a-InGaZnO4 at a low density of 5.24 g/cm³, O atom (of a hydroxyl; neighbours Zn at 2.03 Å (which has 4 O), Zn at 2.08 Å (4 O), Zn at 2.10 Å (4 O); H at 0.966 Å; 0.97 Å from the defect) at interstitial H (charge +1; as a hydroxyl; nearest metals Zn at 2.7 Å, Zn at 2.7 Å, Zn at 2.7 Å, Zn at 3.5 Å and In at 3.8 Å) / r2SCAN meta-GGA (remark: not checked against measurements; a learned potential made the glass; without the cell's charged background, about 0.2 eV higher per unit of positive charge; with the core hole its sign may differ) / initial-state ΔBE(O 1s) vs. the O mean in the defect-free film: 1.05 eV / defect-induced initial-state shift in the O 1s binding energy of the same atom: 1.72 eV
amorphous indium gallium zinc oxide with an atomic ratio of In:Ga:Zn = 2:1:1, O atom (bonded to 3 In and 1 Ga; 3.33 Å from the defect) at an O vacancy holding two H (charge 0; as two H on metals; the missing O was bonded to 3 In and 1 Zn; nearest metals In at 2.0 Å, In at 2.2 Å, In at 2.3 Å, Zn at 3.1 Å and Ga at 3.6 Å) / r2SCAN meta-GGA (remark: not checked against measurements; a learned potential made the glass; with the core hole its sign may differ) / initial-state ΔBE(O 1s) vs. the O mean in the defect-free film: 0.36 eV / defect-induced initial-state shift in the O 1s binding energy of the same atom: 0.15 eV
amorphous indium gallium zinc oxide with an atomic ratio of In:Ga:Zn = 1:3:6, O atom (bonded to 2 Ga and 1 Zn; 3.79 Å from the defect) at an O vacancy (charge 0; the missing O was bonded to 1 In, 1 Ga and 1 Zn; nearest metals Ga at 1.7 Å, In at 1.8 Å, Zn at 2.5 Å, Zn at 3.3 Å and Zn at 3.5 Å) / r2SCAN meta-GGA (remark: not checked against measurements; a learned potential made the glass; with the core hole its sign may differ) / initial-state ΔBE(O 1s) vs. the O mean in the defect-free film: -0.25 eV / defect-induced initial-state shift in the O 1s binding energy of the same atom: -0.02 eV
amorphous In-Ga-Zn oxide (In:Ga:Zn = 1:1:4), O atom (bonded to 3 In and 1 Zn; 3.75 Å from the defect) at interstitial H (charge -1; as a hydroxyl; nearest metals Ga at 2.5 Å, In at 2.5 Å, In at 2.6 Å, In at 2.7 Å and Zn at 2.8 Å) / r2SCAN meta-GGA (remark: not checked against measurements; a learned potential made the glass; it may ionize in a larger cell; metals trap two of the electrons, and in HSE06 such forms are almost never as stable as charge +1; includes a lasting rearrangement of the glass; without the cell's charged background, about 0.2 eV higher per unit of positive charge; with the core hole its sign may differ) / initial-state ΔBE(O 1s) vs. the O mean in the defect-free film: 0.13 eV / defect-induced initial-state shift in the O 1s binding energy of the same atom: 0.12 eV
non-crystalline Ga-Zn oxide of metal composition Ga:Zn = 1:5, O atom (bonded to 1 Ga and 3 Zn; 3.48 Å from the defect) at an O vacancy holding two H (charge +2; as one H on metal and a hydroxyl; the missing O was bonded to 2 Ga and 1 Zn; nearest metals Ga at 1.4 Å, Zn at 1.9 Å, Ga at 2.3 Å, Zn at 3.6 Å and Zn at 3.6 Å) / r2SCAN meta-GGA (remark: not checked against measurements; a learned potential made the glass; includes a lasting rearrangement of the glass; without the cell's charged background, about 0.2 eV higher per unit of positive charge; with the core hole its sign may differ) / initial-state ΔBE(O 1s) vs. the O mean in the defect-free film: 0.28 eV / defect-induced initial-state shift in the O 1s binding energy of the same atom: 0.02 eV
amorphous In-Ga-Zn oxide (In:Ga:Zn = 1:3:2), O atom (bonded to 3 Ga; 2.79 Å from the defect) at an O vacancy holding one H (charge +1; as H on metal; the missing O was bonded to 1 In and 2 Ga; nearest metals Ga at 1.8 Å, In at 2.1 Å, Ga at 2.8 Å, Ga at 3.2 Å and Ga at 3.2 Å) / r2SCAN meta-GGA (remark: not checked against measurements; a learned potential made the glass; without the cell's charged background, about 0.2 eV higher per unit of positive charge; with the core hole its sign may differ) / initial-state ΔBE(O 1s) vs. the O mean in the defect-free film: -0.15 eV / defect-induced initial-state shift in the O 1s binding energy of the same atom: -0.10 eV